First-principles data

Calculations on an O vacancy with added NH near the interface of amorphous SiO2 on amorphous InGaZnO4 (3.3 Å into the amorphous InGaZnO4 from interface 1) with TASK (remark: one site in one model; a metastable level in HSE06; the glass itself may hold the carrier; the passivant doesn't stay bonded at the defect; includes a wider rearrangement of the stack; an unsure charge correction; its depth differs with its charge; the same calculation in HSE06 missed its lab check) yield a thermodynamic charge-state transition energy (+6/+5) measured from the valence band top of amorphous InGaZnO4 of 0.17 eV and a thermodynamic charge-state transition energy (+5/+4) measured from the valence band top of amorphous InGaZnO4 of 0.01 eV.
Calculations on N on O's site near the interface of amorphous Al2O3 on amorphous InGaZnO4 (0.4 Å into the amorphous Al2O3 from interface 2, at a site bonded to 2 Al + 2 In) with TASK (remark: one site in one model; a metastable level in HSE06; includes a wider rearrangement of the stack; the same calculation in HSE06 missed its lab check) yield a thermodynamic charge-state transition energy (+1/0) measured from the valence band top of amorphous InGaZnO4 of 1.24 eV.
With HISS, we obtain for C_O with added H near the a-HfO2/a-InGaZnO4 interface (in the amorphous InGaZnO4, 6.7 Å away from interface 1) (remark: one site in one model; one charge is only metastable; the glass itself may hold the carrier; the passivant doesn't stay bonded at the defect; a nearby site is lower; a lower state of another sort isn't counted; includes a wider rearrangement of the stack; an unsure charge correction; the same calculation in HSE06 missed its lab check) a thermodynamic charge-state transition energy (+7/+5) measured from the valence band top of amorphous InGaZnO4 of 3.89 eV.